DFT results

Calculations on PaCu₂Na₂Se₄ (C2/m) with r2SCAN shifted to the HSE06 gap yield an index of refraction at 589 nm almost perpendicular to the ab-plane of 2.57, an index of refraction at 589 nm along a principal axis tilted 38° from b of 2.78 and an index of refraction at 589 nm along a principal axis tilted 38° from a of 2.80.